compound  symmetry  case  theory  result  experimental value
ordered Sc₀.₃₇₅Ga₀.₃₇₅Al₀.₂₅N  Cmm2  -  B1WC  calculated widest gap near the Fermi level 3.655 eV; calculated gap between filled and empty levels 3.655 eV  -
BaZnCO₃F₂  P6₃/m  Br_F, 1 in 12  HISS  calculated widest gap near the Fermi level 7.393 eV; calculated gap between filled and empty levels 7.393 eV  -
Hg₃Te₂Cl₂  I2₁3  As_Te, 1 in 8  rev-vdW-DF2  calculated widest gap near the Fermi level 0.943 eV; calculated gap between filled and empty levels 0.222 eV  undoped Hg3Te2Cl2 (I213): band gap 3.0 eV
ordered Cd₀.₄Zn₀.₆Se  Cm  Fe_Zn (site 1 of 2), 1 in 9  HSEsol  calculated widest gap near the Fermi level 1.733 eV; calculated gap between filled and empty levels 1.733 eV; net spin moment of the cell 4 μB; largest spin moment on one atom 3.548 μB  -